Simulation summary

Compound  Space group  System  Method  Result
monoclinic Cl4H2Sn2  P2_1/c  -  r2SCAN+rVV10  cell length a 7.532 Å; b 6.195 Å; lattice parameter c 8.804 Å; crystallographic density D_x 3.220 g/cm3; avg. NN distance r_NN 2.022 Å; conventional unit cell angle β 106.8 deg
TiNi2Si3  R3m  at 4.5 GPa  DFT (r2SCAN)  cell length a 3.802 Å; lattice parameter c 19.10 Å; crystallographic density D_x 5.198 g/cm3; avg. NN distance r_NN 2.323 Å; minimum first-shell coordination distance d_min of Si 2.298 Å; d_max from Si to its first coordination shell 2.728 Å